First-principles data

Formula  System  Theory  Wiberg bond order from Sn to the ligand's phosphoryl O  Minimum Sn–water Wiberg bond order  Maximum Sn–OH₂ Wiberg bond index
Sn(H2PO4)(H2O)4⁺ (aq)  roughly square pyramidal, singlet, ligand bound by 1 phosphoryl O, protonated at phosphoryl O ×2; ligand, in any protonation state: phosphate  ωB97M-V/SMD//B3LYP-D4 with no outer waters  0.45  0.23  0.25